MgPt5Ag2 [I4/mmm], (100) surface, 5.9 Å film by r2SCAN => E_surf 1.75 J/m2
Cu3ZrHf [Cmcm, No. 63] by PET-MAD-S 1.6 (machine-learned potential) => bulk elastic modulus 119 GPa
Pt2RuO6 [P-31m, No. 162] by SCAN => magnetic moment 0.22 μ_B/atom
Pt2TaSe2S3Te [Cm, No. 8] by r2SCAN+D3(BJ) => formation energy -0.57 eV per atom
SnIn2GeO7 [Cm, No. 8] by MACE-MPA-0 (machine-learned potential) => formation energy -1.73 eV per atom
TaNiO4 [I41md, No. 109] by PET-OMat-S (machine-learned potential) => bulk elastic modulus 138 GPa
SnMg2GeO6 [C2/m, No. 12] by PBEsol (remark: doubtful: the cell and its end members may not have kept one structure) => enthalpy of mixing ΔH_mix from the Cmcm end members MgGeO3 and MgSnO3 11.78 meV/atom
CuCo4(101) slab [I4/m, No. 87], 8.9 Å film by HSE06 => calculated E_g 0.00 eV